First-principles data

Within SevenNet-l3i5 (machine-learned potential), Zn6Se4TeS (C222) is found to have a modulus of rigidity (Hill average) of 20.91 GPa, an aggregate Young's modulus Y (VRH) of 55.92 GPa, a VRH Poisson's ratio of 0.337, a vL (polycrystal) of 4.121 km/s, a polycrystalline shear wave velocity of 2.043 km/s and a Debye temperature ΘD from the average sound velocity of 236.8 K.

Within PBEsol, Mn5Ga2Ge (I-4m2) (remark: not the ground state) is found to have an atomic volume of 12.2 Å³/atom.